DFT results

YMgSn [P-62m] by r²SCAN => plasma frequency 1.87 eV, rms Fermi velocity 2.64 ×10⁵ m/s, resistivity times mean free path 42.0 ×10⁻¹⁶ Ω m², lowest plasma frequency 1.66 eV, highest plasma frequency 2.24 eV, resistivity times mean free path along best axis 32.6 ×10⁻¹⁶ Ω m²